HSE06 predicts that CaHfS3 (space group R-3) has a theoretical energy gap of 3.23 eV.